Computed values

Task: estimate the DFT-HSE06 result for Zn3LuCsTe5 (space group R3m, #160).
Answer: theoretical band gap 1.88 eV

Task: estimate the DFT-PBEsol result for Cu3NiN (space group Pm-3m, #221).
Answer: theoretical band gap 0.00 eV